First-principles data

formula & symmetry & case & expt. & functional & result \\
\hline
CoLuC$_2$ & Amm2, orthorhombic & - & - & r²SCAN+rVV10, from the Fermi surface & mean plasma frequency 2.64 eV \\
KBeB3N4 & P1 & temperature: 300 & - & Boltzmann equation in r²SCAN & mean lattice thermal conductivity at 300 K by the Boltzmann equation in r2SCAN 17.77 W/(m K); lattice thermal conductivity in r2SCAN at 300 K in the worst direction 1.91 W/(m K); ratio of the lattice thermal conductivity in r2SCAN at 300 K in the best direction to that in the worst 13.6; mean width of the phonons, as a share of their frequency, in r2SCAN at 300 K 3.1 %; share of the lattice thermal conductivity that is tunnelling between modes at 300 K by the Boltzmann equation in r2SCAN 2 % \\
AgBr (silver bromide) & Cmcm, orthorhombic & - & AgBr (cubic, Fm-3m): density 6.44 g/cm³ & vdW-DF-cx & density 7.07 g/cm³ \\
SnPbNiSr & Cmcm, orthorhombic & - & - & DFT (PBE) & density 7.51 g/cm³; energy above competing phases 28 meV/atom; cohesive energy 3.51 eV/atom; states at Fermi level 0.58 per eV per atom \\
Sc$_2$CaB$_6$ & P6/mmm, hexagonal & - & - & DFT (r2SCAN) & calculated band gap 0.00 eV \\
K$_3$P$_5$N$_6$F$_{10}$ & R$\bar{3}$, rhombohedral & gap: G0W0 & - & the Bethe-Salpeter equation (on r²SCAN's bands, from G0W0's gap) & calculated photon energy of the first bright exciton (counted from G0W0's gap) 6.61 eV \\
Sc$_2$PbSe$_4$ & Pnma, orthorhombic & - & - & r²SCAN+rVV10 & formation energy -1.60 eV per atom \\
SnHgNa$_2$S$_4$ & Pc, monoclinic & - & - & r²SCAN+rVV10 & magnetic moment 0.00 μB per atom \\
TlAsTe2 & Cc & - & - & DFT (r2SCAN) & magnetic moment 0.00 μB per atom \\
GaCa$_2$SbO$_6$ & P2$_1$/c, monoclinic & - & - & DFT (r2SCAN) & density-of-states mass of the electrons 0.46 mₑ; electron mass in the lightest direction 0.41 mₑ; electron mass in the heaviest direction 0.52 mₑ; electrons' distance to the next band at their edge 2.56 eV; density-of-states mass of the holes 4.62 mₑ; hole mass in the lightest direction 2.39 mₑ \\
PtRa & P6$_3$/mmc, hexagonal & - & - & DFT (r2SCAN) & density 10.76 g/cm³; energy above competing phases -39 meV/atom; cohesive energy 4.33 eV/atom; states at Fermi level 0.22 per eV per atom \\
BeCO$_3$·H$_2$O & P1, triclinic & - & - & r²SCAN+rVV10 & formation energy -1.69 eV per atom \\